Computed values

Formula, Case, Functional, Remark, Result
reaction Mo((CH3)3CN)2(N(CH3)2)2* → Mo((CH3)3CN)2(CH3NCH2)(N(CH3)2)* + H* on Mo(110) precovered with 9.1 O per nm², surface cell area 1.75 nm², RPBE//rev-vdW-DF2, "the barrier may be too high, as the path starts above the reactants' lowest state; the layer rearranges into a higher form than its reference, and a lower one may exist", "energy of the transition state relative to the gas-phase reactant 2.34 eV; energy of the transition state less that on the clean surface, both relative to the gas 2.29 eV"
the reaction CH3C(CH3)O* → CH3C(CH2)O* + H* on Ru(0001), -, RPBE//rev-vdW-DF2, -, energy of the transition state relative to the gas-phase reactant 0.59 eV
SiF₃N(CH₃)₂(ads) → SiF₂N(CH₃)₂(ads) + F(ads) on Si-terminated PtSi(011) (axes b < a < c), -, RPBE//rev-vdW-DF2, -, energy of the transition state relative to the gas-phase reactant 0.84 eV
SiH₂I₂* dissociation into SiHI₂* and H* on the Si-terminated (112) surface of tetragonal MoSi₂ with 12.1 preadsorbed O atoms per nm², surface cell area 1.24 nm², optB88-vdW//rev-vdW-DF2, the same calculation in rev-vdW-DF2 missed its lab check on clean surfaces' barriers; the layer has a lower arrangement that the search missed; the surface itself rearranges; may include a further rebuilding of the surface, energy of the transition state relative to the gas-phase reactant 0.19 eV
reaction Rh(C2H4)2(Cp)* → Rh(cyclo[CCHCHCHCH])(C2H4)2* + H* on Rh(111) precovered with 5.1 H per nm², surface cell area 1.57 nm², optB88-vdW//rev-vdW-DF2, the same calculation in rev-vdW-DF2 missed its lab check on clean surfaces' barriers; any barrier to entering the layer is left out, energy of the transition state relative to the gas-phase reactant -0.74 eV
SiCl₃N(C(CH₃)(NCH₃))(CH₃)* → SiCl₂N(C(CH₃)(NCH₃))(CH₃)* + Cl* on the Co/Si-terminated CoSi(100) surface, -, RPBE//rev-vdW-DF2, DFT didn't follow the whole path, energy of the transition state relative to the gas-phase reactant 1.00 eV
reaction Al(hfac)I2* → AlI2* + hfac* on Al-terminated θ-CuAl2(001), hfac: hexafluoroacetylacetonate, optB88-vdW//rev-vdW-DF2, the same calculation in rev-vdW-DF2 missed its lab check, energy of the transition state relative to the gas-phase reactant -2.58 eV
bond cleavage in TiBr₄* giving TiBr₃* + Br* on Si-terminated C54-TiSi₂(111) after preadsorption of 17.6 Ti atoms nm⁻², surface cell area 1.36 nm², rev-vdW-DF2, this method missed its lab check on clean surfaces' barriers, energy of the transition state relative to the gas-phase reactant -5.86 eV
decomposition of surface-bound C₂H₄ to surface-bound CH₂CH and H on Ir(111) with 7.8 coadsorbed CH per nm², surface cell area 1.03 nm², rev-vdW-DF2, this method missed its lab check on clean surfaces' barriers; any barrier to entering the layer is left out, energy of the transition state relative to the gas-phase reactant -0.49 eV
reaction Al(C2H5)2(acac)* → Al(C2H5)(acac)* + C2H5* on Al/Ir-terminated IrAl(110), acac: acetylacetonate, rev-vdW-DF2, this method missed its lab check, energy of the transition state relative to the gas-phase reactant -1.65 eV